The etch step (*Si)3Si(OH) + HBr(g) → (*Si)3SiBr + H2O(g) (HBr replacing OH) on Si(111), with one OH on each top Si atom (1.15 nm² cell) was studied in rev-vdW-DF2//r2SCAN+rVV10 (remark: r2SCAN+rVV10 missed its lab check on barriers; a higher saddle may lie on the way; the saddle covers only a later part of the step; the saddle covers only part of the step), where its reverse barrier (from the adsorbed products) equals 0.38 eV.
The etch step (*O)3GeF + HF(g) + H2O(g) → (*O)2GeF2 + *OH + H2O(g) (HF breaking the Ge-O back bond, with H2O as the proton's relay; Ge in place of the reacting Si atom) on α-cristobalite SiO$_2$(101) at a single-silanol coverage of 4.9 groups/nm² (1.63 nm² cell) was studied in HSE06-D3(BJ)//r2SCAN+rVV10 with a ωB97M-V cluster correction (remark: r2SCAN+rVV10 missed its lab check on barriers; a barrierless path may exist; a higher saddle may lie on the way; a lower path may exist; the saddle covers only a later part of the step; the saddle covers only part of the step), where its reverse barrier (from the adsorbed products) equals 0.15 eV.
oxygen vacancy near the SiO$_2$/Si(001) interface (0.0 Å into the Si from interface 1, total charge 0, reaction: Si-Si + H2 → Si-H + H-Si) was studied in HSE (remark: one path at one site in one model; the products have a lower arrangement; not checked against measurements), where its reverse barrier equals 1.64 eV.
The reaction GeH4(g) → GeH3* + H* (dissociative adsorption; GeH3 goes to the Si atom and H to the Ge atom) at two bonded surface atoms (bare Si and bare Ge) on otherwise H-terminated Si(110) (1.25 nm² cell) was studied in HSE06-D3(BJ)//r2SCAN+rVV10 with a CCSD(T) cluster correction (remark: r2SCAN+rVV10 missed its lab check on barriers; a lower path may exist; one fragment hasn't reached its own site; other bonds change too), where its reverse barrier equals 1.10 eV.